Computed values

Co (space group P63/mmc), (0001) cleavage through a layer of interstitial H, 4.78 H atoms/nm² (1 per 4 primitive surface cells), charge-neutral supercell, cleaved between atomic layers 1.98 Å apart by r2SCAN on rescaled PBEsol geometries (remark: not checked against measurements) => relaxed work of separation W_sep (both surfaces combined) 3.87 J m⁻²
Al (space group Fm-3m), decohesion at a (111) layer of lanthanum atoms substituting for aluminum, 3.63 La atoms/nm² (1 per 4 primitive surface cells), charge-neutral supercell, cleaved between atomic layers 2.30 Å apart by r²SCAN (remark: not checked against measurements; the guests by themselves already part the crystal) => relaxed work of separation W_sep (both surfaces combined) 1.014 J m⁻²
PtAl2 (space group Fm-3m), cleavage on the (110) plane, fluorite-type structure, cut between atomic planes 2.09 Å apart, with Pt and Al outermost on both sides by r2SCAN+rVV10 on r2SCAN geometries (remark: not checked against measurements) => Griffith work of fracture after relaxation in a 1×1 in-plane cell (both fracture surfaces together) 3.36 J m⁻², rigid decohesion energy (sum over both surfaces, no relaxation) 3.47 J m⁻², peak cohesive stress in unrelaxed cleavage, approximated by the stress at r2SCAN's peak-stress opening 21.6 GPa
Rh (space group Fm-3m), cleavage on the (111) plane, cut between atomic planes 2.19 Å apart by r²SCAN (remark: not checked against measurements) => Griffith work of fracture after relaxation in a 1×1 in-plane cell (both fracture surfaces together) 4.54 J m⁻², rigid decohesion energy (sum over both surfaces, no relaxation) 4.59 J m⁻², maximum traction under rigid separation 34.6 GPa, opening displacement at peak traction 0.45 angstrom, unrelaxed cleavage energy per broken bond 0.60 eV
about 10 Å of melt-quenched TaN sandwiched between fcc Al(111) contacts, energetically lowest of 3 small configurations, bottom layer first, close-packed directions parallel, twinned leads by GGA-PBEsol (remark: the same calculation in r2SCAN missed its lab check; a learned potential made the glass; the film is partly ordered; the parted faces rebuild) => relaxed work of separation at the weakest rigid cut 1.64 J m⁻²
titanium nitride (TiN) (space group Fm-3m), cleavage along the (211) plane, both surfaces Ti–N terminated, initial interplanar distance 0.86 Å at the cleavage plane by r²SCAN (remark: not checked against measurements; r2SCAN probably overstates the clean faces' magnetism) => Griffith work of fracture after relaxation in a 1×1 in-plane cell (both fracture surfaces together) 5.97 J m⁻², rigid decohesion energy (sum over both surfaces, no relaxation) 8.02 J m⁻², maximum traction under rigid separation 54.0 GPa, opening displacement at peak traction 0.6 angstrom, unrelaxed cleavage energy per broken bond 1.37 eV
BN (space group P63/mmc), cleavage on the (0001) plane, layered hexagonal structure, cut between atomic planes 3.26 Å apart, with B and N outermost on both sides by r2SCAN+rVV10 (remark: not checked against measurements) => Griffith work of fracture after relaxation in a 1×1 in-plane cell (both fracture surfaces together) 0.407 J m⁻², rigid decohesion energy (sum over both surfaces, no relaxation) 0.408 J m⁻², maximum traction under rigid separation 2.36 GPa, opening displacement at peak traction 0.6 angstrom
Cu (space group Fm-3m), decohesion at a (111) layer of silicon atoms substituting for copper, 4.52 Si atoms/nm² (1 per 4 primitive surface cells), charge-neutral supercell, cleaved between atomic layers 2.06 Å apart by PBEsol on rescaled r2SCAN geometries (remark: not checked against measurements) => relaxed work of separation W_sep (both surfaces combined) 2.98 J m⁻²